Simulation summary

Formula	Symmetry	Case	Functional	Remark	Result
WAg2Cu	I4/mmm	on the lattice of WRh2Cu	LDA	-	density of states within about 0.2 eV of the Fermi level 0.685 states/eV per atom; mean Fermi velocity 3.036 10⁵ m/s
MoTiS3Se	P3m1	under uniaxial strain of +0.75% in the [11-20] direction	LDA	-	density of states within about 0.2 eV of the Fermi level 0.381 states/eV per atom
HfCuSi2	P4/nmm	-2.4% biaxial strain in the (001) plane	GGA-PBEsol	-	density of states within about 0.2 eV of the Fermi level 0.360 states/eV per atom; energy relative to the unstrained cell 14.00 meV/atom; mean in-plane stress, positive in tension -6.731 GPa
Mg3ZrCu4	Im-3m	-	LDA	-	density of states within about 0.2 eV of the Fermi level 0.855 states/eV per atom
ScGe	Cmcm	[001], [100] shear strain component = +4.5%	r²SCAN	-	density of states within about 0.2 eV of the Fermi level 0.473 states/eV per atom; mean Fermi velocity 4.711 10⁵ m/s; energy relative to the unstrained cell 12.54 meV/atom; shear stress 4.707 GPa
rhombohedral Bi	R-3m	-	r²SCAN+D4	-	density of states within about 0.2 eV of the Fermi level 0.075 states/eV per atom
Co2MnMg	P4/mmm	biaxially strained by -2.25% in the (001) plane, cell otherwise fixed	HSE03	doubtful: it relaxed to a cell whose proportions differ from the given one's by over 8%	density of states within about 0.2 eV of the Fermi level 0.449 states/eV per atom; spin polarisation near the Fermi level -34.17 %; largest spin moment on one atom 4.038 μB; energy relative to the unstrained cell 8.134 meV/atom; mean in-plane stress, positive in tension -3.871 GPa
TiGeSi	Cmmm	same cell size and shape as WGeSi	MS0	-	density of states within about 0.2 eV of the Fermi level 0.759 states/eV per atom
HfNbCGa	P6_3mc	same cell size and shape as HfNbCSn	r²SCAN	-	density of states within about 0.2 eV of the Fermi level 0.301 states/eV per atom
MoTiCAs	P6_3mc	-	r²SCAN	-	density of states within about 0.2 eV of the Fermi level 0.462 states/eV per atom
NbPd4	I4/m	-	HSE	-	density of states within about 0.2 eV of the Fermi level 0.516 states/eV per atom; shear modulus (Hill average) 69.36 GPa; Young's modulus (Hill average) 186.7 GPa; elastic constant C11 272.1 GPa; elastic constant C12 145.4 GPa; elastic constant C13 181.3 GPa
ScZr4Mg	Cmmm	-	WC	-	density of states within about 0.2 eV of the Fermi level 1.340 states/eV per atom
Y3AsTe2	P-3m1	under biaxial strain of -0.75% in the (0001) plane	GGA-PBEsol	-	density of states within about 0.2 eV of the Fermi level 0.453 states/eV per atom; energy relative to the unstrained cell 0.840 meV/atom; mean in-plane stress, positive in tension -0.693 GPa
Al3N2As	I-4m2	on the lattice of Ga3N2As	HSE	-	density of states within about 0.2 eV of the Fermi level 0.046 states/eV per atom
V	Im-3m	-1.5% uniaxial strain along [111]	LDA	doubtful: the average over energy may be far from the value at the Fermi level itself, and can even change the other way	density of states within about 0.2 eV of the Fermi level 1.793 states/eV per atom
Ni8Pd	I4/mmm	-	GGA-PBEsol	-	density of states within about 0.2 eV of the Fermi level 1.649 states/eV per atom; spin polarisation near the Fermi level -79.17 %; shear modulus (Hill average) 100.4 GPa; Young's modulus (Hill average) 262.1 GPa; elastic constant C11 381.4 GPa; elastic constant C12 109.1 GPa
Al4ZnRu3	Pmmm	-	WC	-	density of states within about 0.2 eV of the Fermi level 0.333 states/eV per atom
Zn3NbTi2	P4/mmm	-	HSE	-	density of states within about 0.2 eV of the Fermi level 0.656 states/eV per atom
ScHfTi2O4	P2/m	-	MS2	-	density of states within about 0.2 eV of the Fermi level 0.525 states/eV per atom
WV	Fd-3m	-	LDA (VWN)	-	density of states within about 0.2 eV of the Fermi level 0.890 states/eV per atom; mean Fermi velocity 5.210 10⁵ m/s
AlTe	Fm-3m	-	mTASK	-	density of states within about 0.2 eV of the Fermi level 0.389 states/eV per atom; mean Fermi velocity 10.89 10⁵ m/s
NiCr2	Fd-3m	same cell size and shape as Cr2Ir	GGA-PBEsol	-	density of states within about 0.2 eV of the Fermi level 1.073 states/eV per atom; largest spin moment on one atom 0.000 μB
InAgZnCa	F-43m	same cell size and shape as CaAuAgIn	HSE	-	density of states within about 0.2 eV of the Fermi level 0.257 states/eV per atom; mean Fermi velocity 10.68 10⁵ m/s
Al2Mg6N	Fm-3m	same cell size and shape as Mg6Ga2N	HSE	-	density of states within about 0.2 eV of the Fermi level 0.378 states/eV per atom